First-principles data

| crystal | space group | functional | result |
|---|---|---|---|
| monoclinic Cu3NiY4Si4 | Pm, no. 6 | r2SCAN | V/N 17.7 Å³/atom |
| trigonal AlAu7Cu2PtO2 | P3m1, no. 156 | r2SCAN | V/N 14.6 Å³/atom |
| Lu3SnC | Pm-3m | PBEsol | electrical resistivity at 300 K 25.9 μΩ·cm |
| monoclinic LuO(OH)·H2O | P2_1, no. 4 | r2SCAN+D4 | magnetization M 0.00 μB per atom |
| CsCl-type RhMg | - | r2SCAN | formation enthalpy -0.47 eV per atom |
| triclinic RbH2PO3 | P1, no. 1 | DD-r2SCANH with spin-orbit coupling | minimum direct energy gap less the fundamental gap with the dielectric-dependent hybrid DD-r²SCANH 0.05 eV |
| triclinic SiClF2 | P-1, no. 2 | r2SCAN | mass per unit volume 2.04 g/cm3; energy relative to the most stable decomposition products 38 meV/atom; E_coh per atom 4.46 eV per atom |
| Nb5W | P4/mmm | PBEsol | logarithmic average phonon frequency ω_log 14.1 meV; λL (clean limit) 35 nm; clean-limit coherence length 48 nm; superconducting gap anisotropy on the Fermi surface 32 %; λ × mean-squared phonon energy 291 meV² |
| MAX-phase InZr2N | - | r2SCAN+rVV10 | formation enthalpy -1.27 eV per atom |
| hexagonal Re2Li | P6_3/mmc, no. 194 | r2SCAN | magnetization M 0.00 μB per atom |
| rhombohedral PbGa6Si4 | R-3c, no. 167 | r2SCAN | spectral width of the hyperbolic region 0.00 eV; CIELAB chroma 0.00; CIELAB lightness 92; a* (+ red, − green) 0.00; CIELAB yellow-blue coordinate b* 0.00; plasma energy (minimum over polarisation directions) 4.70 eV |
| tetragonal TiLaN2 | P4/nmm, no. 129 | PBEsol | mass per unit volume 6.38 g/cm3; density of states at the Fermi level 0.34 per eV per atom |
| rhombohedral SnNaP | R3m, no. 160 | r2SCAN | mh* along the heaviest direction 2.74 m_0; vertical energy spacing from the valence band edge to the next band below 1.38 eV; hole Fermi surface complexity factor 19.2 |
| tetragonal RbCsCl2 | P4/mmm, no. 123 | r2SCAN+rVV10 | magnetization M 0.00 μB per atom |
| hexagonal SnKSb | P6_3mc, no. 186 | HSE06 | formation enthalpy -0.38 eV per atom |
| tetragonal SnIn2Pd9 | P4/mmm, no. 123 | r2SCAN | mass per unit volume 11.30 g/cm3; energy relative to the most stable decomposition products 22 meV/atom; E_coh per atom 4.23 eV per atom; density of states at the Fermi level 0.67 per eV per atom |